- BaYNO [Pca21], (110) surface, 10.9 Å film: DFT (PBEsol) γ_surf 0.6 J m⁻²
- Sc2Co3Cu4 [Fmmm]: BEEF-vdW N(E) within ~0.4 eV of EF 0.682 states/eV per atom, DOS spin polarization near EF -26.66 %, maximum atom-resolved spin moment 1.243 μ_B
- Co2Pd2Ni [I4mm], (110) surface, 7.4 Å film: DFT (PBEsol) N(E) within ~0.2 eV of EF 1.229 states/eV per atom, DOS spin polarization near EF -62.61 %, maximum atom-resolved spin moment 1.976 μ_B
- VCl2I [Cmcm]: HSE06 hybrid DFT (remark: doubtful) calculated E_gap 1.4 eV
- MgPb3Sn2S6 [P3m1], silver replacing lead (Ag_Pb) (site 1 of 3), substitution level 1/9: rev-vdW-DF2 (remark: doubtful: it includes the strain energy of another functional's geometry) substitution energy E_sub 1.3 eV
- Hf4Zr4CN7 [Cm]: v2-sregTM N(E) within ~0.4 eV of EF 0.297 states/eV per atom
- W2As3 [C2/m], nickel replacing tungsten (Ni_W) (6-fold site), substitution level 1/12: r2SCAN meta-GGA a-axis length 13.21 angstrom, unit cell dimension b 3.354 angstrom, c lattice constant 9.535 angstrom, ⟨d⟩ from the doped site to its 6 NNs 2.504 angstrom, relative variation of the volume per atom -0.731 %
- Cd3Se2Te [I-4m2], neutral tellurium self-interstitial (Te_i), periodic cell with 30 atoms: HSE06 hybrid DFT maximum host-atom displacement 1.390 angstrom
- lithium fluorosulfonate [C2/m], freestanding sheet, 2-layer: r²SCAN+rVV10 EA 1.5 eV
- Sr2Au3Ga [Pmm2], silicon replacing gallium (Si_Ga), substitution level 1/4: r2SCAN meta-GGA a-axis length 4.071 angstrom, unit cell dimension b 4.618 angstrom, c lattice constant 8.013 angstrom, ⟨d⟩ from the doped site to its 3 NNs 2.484 angstrom, relative variation of the volume per atom -0.381 %
- NaLiSn2Br6 [R3], aluminum replacing tin (Al_Sn) (site 1 of 2), substitution level 1/6: DFT (PBEsol) (remark: doubtful: the moment doesn't fit the electron count, so bands are partly filled on this k-mesh) calculated largest spacing between adjacent energy levels near the Fermi level 1.424 eV, calculated highest occupied to lowest unoccupied eigenvalue gap 0.000 eV
- InPS2Se2 [P1], Zn substituting for In, 1 in 6: PET-OMAD-S (machine-learned potential) substitution energy E_sub 0.3 eV
- Pd8ZnIn2 [C2/m]: WC N(E) within ~0.4 eV of EF 0.481 states/eV per atom
- Cs2AgBiI5Br [I4mm]: PET-MAD-S 1.6 (machine-learned potential) heat of formation -1.2 eV per atom
- boron monoselenide [P-3m1], freestanding sheet, 1-layer-thick film: HSE06+D3 ionization potential (IP) 6.3 eV
- YZrB4 (11-20) [P6/mmm], 6.4-Å-thick slab: HSEsol N(E) within ~0.2 eV of EF 0.384 states/eV per atom